DFT results

1. Ca2 Ir1 O4 (space group P6̄2m, No. 189): r2SCAN N(E_F) with SOC 0.27 per eV per atom, spin-orbit-corrected cohesive energy E_coh 5.39 eV atom⁻¹
2. Ir1 Pd1 Ti2 (space group P4/mmm, No. 123): r2SCAN N(E_F) with SOC 0.69 per eV per atom
3. Cu7 Ir1 Zn3 (space group Cm, No. 8): r2SCAN N(E_F) with SOC 0.33 per eV per atom, spin-orbit-corrected cohesive energy E_coh 3.47 eV atom⁻¹
4. As3 La6 Sb2 Te1 (space group C2/m, No. 12): r²SCAN+rVV10 N(E_F) with SOC 0.23 per eV per atom
5. F7 Nb1 Yb1 (space group P2₁/m, No. 11): r2SCAN N(E_F) with SOC 1.00 per eV per atom
6. As2 Ba1 Rb2 Tl1 (space group Pmc2₁, No. 26): r²SCAN+rVV10 N(E_F) with SOC 0.27 per eV per atom
7. MnPd8Te2 (space group C2/m): r2SCAN N(E_F) with SOC 0.39 per eV per atom
8. Sc4Pt2Ag (space group R-3m): r2SCAN N(E_F) with SOC 0.71 per eV per atom
9. Ir9 La2 Y1 (space group R3̄m, No. 166): r2SCAN N(E_F) with SOC 0.79 per eV per atom, spin-orbit-corrected cohesive energy E_coh 6.35 eV atom⁻¹
10. La5 S4 Te1 (space group Immm, No. 71): r²SCAN+rVV10 N(E_F) with SOC 0.57 per eV per atom
11. Au1 La2 Zn1 (space group Fm3̄m, No. 225): r2SCAN N(E_F) with SOC 0.72 per eV per atom
12. Co1 Pa1 S3 Tl1 (space group Cmcm, No. 63): r2SCAN N(E_F) with SOC 0.26 per eV per atom
13. In2 Mg1 Sn6 (space group C2/m, No. 12): r2SCAN N(E_F) with SOC 0.04 per eV per atom
14. Ir1 La4 Sn1 (space group P2₁/m, No. 11): r2SCAN N(E_F) with SOC 0.70 per eV per atom
15. Fe1 In1 S3 U1 (space group Cmcm, No. 63): r2SCAN N(E_F) with SOC 0.44 per eV per atom
16. Ta6 Ti1 W2 (space group C2/m, No. 12): r2SCAN N(E_F) with SOC 1.00 per eV per atom, spin-orbit-corrected cohesive energy E_coh 7.24 eV atom⁻¹